Sc2GaAl3 (R-3m) by PET-MAD-S 1.6 (machine-learned potential) → bulk modulus B 98 GPa